First-principles data

ordered In0.25Al0.75As (space group P-43m, #215), erbium dopant on an aluminum site (ErAl), atomically ordered alloy
functional: DD-RSH-CAM
shortest Er–As bond length, q = 0: 2.75 Å
displacement of Er from the lattice site in charge state 0: 0.03 Å